As measured, ZrN (Fm-3m) has a = 4.6 Å (fcc) and a density of 7.32 g/cm³ (cubic, 293 K). When rock-salt ZrN (Fm-3m) is calculated with DFT (PBE), the a-axis length is 4.584 Å, the crystal density is 7.255 g/cm³ and the mean nearest-neighbour (NN) spacing is 2.292 Å.
We ran DFT (PBEsol) on InScO₃ (R3c, no. 161) and found that its incompressibility is 175 GPa.
When In2Te5 (I4/m) is calculated with DFT (PBEsol), the incompressibility is 20 GPa.
We ran SevenNet-0+D3(BJ) (machine-learned potential) on ordered Ba₀.₅Sr₀.₅ZrO₃ (Amm2, no. 38) and found that its volume is 14.9 Å^3/atom.